First-principles data

Task: estimate the AM05 result for InCrCN in P4/mmm, #123.
Answer: mean atomic volume 11.1 Å³ per atom

Task: estimate the revTPSS result for HfZrC2 in P4/mmm, #123.
Answer: average DOS within approximately ±0.2 eV of the Fermi level 0.143 states/eV per atom

Q: What does PBEsol give for CoRu2O4 in Fd-3m, #227 (remark: doubtful)?
A: The calculated density is 7.472 g/cm^3, the average distance from each atom to its closest neighbor is 1.908 Å, the lattice constant a is 8.330 Å and the average Ru-site bond length (6 nearest neighbors) is 2.057 Å.

Task: estimate the PBEsol result for Cu2AlGaO4 in P-3m1, #164.
Answer: mean atomic volume 10.4 Å³ per atom

Q: What does PBEsol give for vacancy-ordered double perovskite Cs2SnI6 (-1% strain applied along the [001] axis)?
A: The calculated density is 4.952 g/cm^3, the average distance from each atom to its closest neighbor is 3.137 Å, the shortest bond length from Sn to its first coordination sphere is 2.868 Å, the first-shell Sn bond distance (max.) is 2.873 Å and the mean ε_trans is 0.398 %.

Task: estimate the PBEsol result for InAuN2 in R-3m.
Answer: average DOS within approximately ±0.2 eV of the Fermi level 0.570 states/eV per atom and average electron speed at the Fermi level 5.086 10⁵ m/s

Task: estimate the TPSS result for Ba2ZrTiO6 in Amm2, #38.
Answer: calculated lowest direct band-gap energy E_dir 3.206 eV

Q: What does PBE give for diamond cubic Si in Fd-3m?
A: The energy with respect to the hexagonal diamond structure is -11.36 meV atom⁻¹.